Computed values

* amorphous SiO2 with 4.1 OH groups/nm², reacted tBuNH2 (turned into C4H12N (with H from the slab, with no bond to the surface)), coverage 0.69 × 10¹⁴ cm⁻²: r2SCAN on r2SCAN+rVV10 geometries (remark: one small patch, and a learned potential made the glass; the surface is metastable, as it has a lower form; other products may be lower) shift of the vacuum level by the adsorbate (relative to the adsorbate-free surface) -0.58 eV
* clean (0001)-oriented α-Al2O3 surface, intact adsorbed W(CO)6, coverage 0.73 × 10¹⁴ cm⁻²: r2SCAN on r2SCAN+rVV10 geometries shift of the vacuum level by the adsorbate (relative to the adsorbate-free surface) -1.40 eV
* Si(100)-p(2×2) (clean, buckled dimers), reacted SiH4 (split into SiH3 (on Si) and H (on Si)), coverage 0.85 × 10¹⁴ cm⁻²: r2SCAN on r2SCAN+rVV10 geometries (remark: other products may be lower) shift of the vacuum level by the adsorbate (relative to the adsorbate-free surface) -0.17 eV